Computed values

rSCAN run on H2MgO2, nanosheet finished: E_vac − E_VBM = 4.9 eV
HSE03 run on PbO, sheet, -1.2% uniaxial strain in its plane, at right angles to a shortest lattice vector finished: E_vac − E_VBM = 5.3 eV
DFT (PBEsol) run on GeSb2SeTe3, nanosheet, uniaxial ε = +1% along the shortest lattice translation (remark: doubtful) finished: E_vac − E_VBM = 5.0 eV
PW91 run on indium monotelluride, nanosheet, ε_biax = +2% in plane finished: E_vac − E_VBM = 5.4 eV
LAK run on GST124, nanosheet finished: E_vac − E_VBM = 5.0 eV
DFT-LDA run on Ge2SSe, nanosheet, uniaxial ε = +4% along the shortest lattice translation finished: E_vac − E_VBM = 4.8 eV
r2SCAN meta-GGA run on GaInSe2, nanosheet (remark: doubtful) finished: E_vac − E_VBM = 6.3 eV
r2SCAN meta-GGA run on MoSe4W, nanosheet finished: E_vac − E_VBM = 5.3 eV
BLYP run on bismuth(III) telluride, nanosheet finished: E_vac − E_VBM = 5.3 eV
DFT (PBEsol) run on GaIn3Se4, nanosheet finished: E_vac − E_VBM = 5.9 eV
HSEsol run on Pb4SeTe3, nanosheet (remark: doubtful) finished: E_vac − E_VBM = 5.1 eV
r2SCAN meta-GGA run on Al2SSe, nanosheet, constrained to the Ga2SeS lattice finished: E_vac − E_VBM = 6.1 eV